crystal & space group & system & method & remark & result \\
\hline
Ca$_2$YMg$_3$ & #123 & - & GGA-PBEsol & - & compression modulus 31 GPa \\
BaSrSbF & #129 & - & PET-MAD-S 1.6 (machine-learned potential) & without LO-TO splitting & maximum zone-center phonon frequency (no LO-TO splitting) 220 1/cm \\
Sr$_5$MgS$_6$ & #12 & on the lattice of Ca5MgS6 & r²SCAN & - & ε$_s$ 9.9 \\
InAl$_3$BSb$_5$ & #160 & - & HSE & doubtful: it includes the strain energy of another functional's geometry & heat of formation 0.00 eV atom⁻¹ \\